DFT results

Q: What does HSE06 on r2SCAN geometries give for an O atom (bonded to 2 In and 1 Zn; 3.29 Å from the defect) at an O vacancy holding two H (charge 0; as two H on metals; the missing O was bonded to 2 In, 1 Ga and 1 Zn; nearest metals Zn at 2.0 Å, Ga at 2.4 Å, In at 2.5 Å, In at 2.5 Å and Ga at 3.3 Å) in low-density non-crystalline InGaZnO₄ (mass density 4.75 g/cm³) (remark: such values missed their lab check; a learned potential made the glass)?
A: The ¹⁷O quadrupolar coupling constant C_Q is 5.20 MHz.